First-principles data

1. the insertion of AlF into H3Si-SiH2OH: CCSD(T) at the basis limit E(TS) − E(separated reactants) for insertion 124.90 kJ/mol, reaction energy ΔE -48.55 kJ/mol, singlet–triplet separation of the inserting reagent 321.59 kJ/mol